{"formula": "amorphous In-Ga-Zn-O (In:Ga:Zn = 3:1:1)", "case": "O atom (bonded to 2 In and 3 Zn at 2.06 to 2.49 Å), pristine structure from quench run 8", "xc": "LAK on r2SCAN geometries", "remark": "such values missed their lab check; a learned potential made the glass", "¹⁷O quadrupole coupling constant (C_Q) [MHz]": -2.08}
{"formula": "SiH3Cl adsorbed on Si-terminated tetragonal MoSi2(112) precovered with 9.7 CO per nm²", "case": "1.24 nm² cell", "xc": "rev-vdW-DF2", "remark": "this method missed its lab check on clean surfaces; the surface itself rearranges; the layer rearranges into a lower form than its reference; an adsorbed state may be short-lived; the layer has a lower arrangement that the search missed; may include a further rebuilding of the surface", "adsorption energy ΔE_ads (exothermic negative) [eV]": -0.30, "E_ads − E_ads(clean surface), positive if weaker [eV]": 0.04}
{"formula": "clean Si(001)-2×1", "case": "band of the wag of SnH2 bonded to Ge (one mode per cell) at the reacting site after the step SnH4(g) → SnH3* + H* (at neighbouring atoms of two dimers in one row (bare Si and bare Ge)), 2.4 nm² cell", "xc": "rev-vdW-DF2", "remark": "not checked against measurements; the product may have lower forms", "IIR per cell (E ⊥ surface) [km/mol]": 17}
{"formula": "low-density a-InGaZnO₄ model with ρ = 5.24 g·cm⁻³", "case": "O atom (bonded to 1 In, 1 Ga and 1 Zn; 3.12 Å from the defect) at an O vacancy with one H 3.7 Å away (charge -1; as H on metal; the missing O was bonded to 1 In and 2 Zn; the metals nearest to the vacant site are In at 1.7 Å, Zn at 1.8 Å, Zn at 1.9 Å, Zn at 2.5 Å and Zn at 3.2 Å)", "xc": "r2SCAN", "remark": "not checked against measurements; a learned potential made the glass; metals trap two of the electrons, and in HSE06 such forms are almost never as stable as charge +1; without the cell's charged background, about 0.2 eV higher per unit of positive charge; with the core hole its sign may differ", "O 1s binding energy shift without final-state effects, relative to the O average in the defect-free film [eV]": -0.18, "initial-state O 1s core-level binding energy shift relative to the same atom in the defect-free structure [eV]": 0.06}
{"formula": "gaseous Cr(CO)5(N2)⁺", "case": "doublet, cation of: pentacarbonyl(dinitrogen)chromium", "xc": "ωB97X-D3(BJ)", "minimum center–ligand bond length r(Cr–C) [Å]": 1.990, "maximum centre-to-ligand Cr–C distance [Å]": 1.996, "Cr–N interatomic distance (central atom to ligand) [Å]": 2.093, "smallest angle subtended at chromium by two bonded carbon atoms [deg]": 85, "∠(C–Cr–C)_max [deg]": 180, "smallest ∠(C–Cr–N) [deg]": 90}
{"formula": "rock-salt magnesia", "case": "Cr(Mg), charge +2, spin 1, about C2h symmetry, nucleus: O with 1 Cr at 1.92 Å and 5 Mg at 2.14 to 2.35 Å, 1.92 Å from the atom with the most spin, mean of 4 alike", "xc": "r2SCAN on HSE06 geometries", "nuclear quadrupole coupling constant of ¹⁷O [MHz]": -2.57, "net spin within the atom's Voronoi cell [electrons]": -0.008}
{"formula": "H-terminated Ge(111) (one H per surface Ge atom)", "case": "etch step (*Ge)3GeH + F(g) → (*Ge)3Ge• + HF(g) (F• taking H), periodic slab with a lateral area of 1.25 nm²", "xc": "rev-vdW-DF2//r2SCAN+rVV10", "remark": "not checked against measurements; a state is metallic, and so sensitive to the k-mesh", "reaction energy before product desorption (relative to isolated reactants) [eV]": -3.44, "desorption energy of the gas-phase product [eV]": 0.32}
{"formula": "an extra N atom in amorphous Ru72B28", "case": "in one cell, at the most stable site, with nearby atoms Ru 1.98, Ru 1.99, Ru 2.02, Ru 2.03, Ru 2.05 Å away, without zero-point energy", "xc": "RPBE on rescaled r2SCAN geometries", "remark": "not checked against measurements; a most stable site has a host atom moved to another place, and a lower one may have been missed; a learned potential made the glass", "absorption energy per atom at the most stable site relative to N₂ gas [eV]": 0.71}